DFT results

- CuPt-ordered Ga₂PAs: GGA-PBEsol lattice constant a 3.922 Å, lattice constant c 19.22 Å, density 4.773 g/cm³, mean distance to the nearest neighbour 2.379 Å, shortest distance from Ga to its first shell of neighbours 2.354 Å, longest distance from Ga to its first shell of neighbours 2.448 Å
- SrTi₂GeO₆ (space group P4/mmm, No. 123), under 4 GPa: GGA-PBEsol lattice constant a 3.841 Å, lattice constant c 7.672 Å, density 5.164 g/cm³, mean distance to the nearest neighbour 2.072 Å, shortest distance from Ti to its first shell of neighbours 1.893 Å, longest distance from Ti to its first shell of neighbours 1.943 Å